Simulation summary

formula	case	theory	remark	change in the average core-level separation Eb(O 1s) − Eb(In 3d) compared with the In₂O₃ crystal [eV]	offset of the mean oxygen 1s minus gallium 2p binding-energy difference from the crystalline beta-Ga₂O₃ value [eV]	change in the average core-level separation Eb(O 1s) − Eb(Zn 2p) compared with the ZnO crystal [eV]
amorphous In-Ga-Zn oxide (In:Ga:Zn = 2:1:3)	defect-free, quenched sample 5	HSE06 ΔSCF on r2SCAN geometries	such values missed their lab check; a learned potential made the glass	0.10	-0.24	-0.34
amorphous In-Ga-Zn-O (In:Ga:Zn = 5:1:3)	defect-free, quenched sample 6	HSE06 ΔSCF on r2SCAN geometries	such values missed their lab check; a learned potential made the glass	-0.06	-0.32	-0.35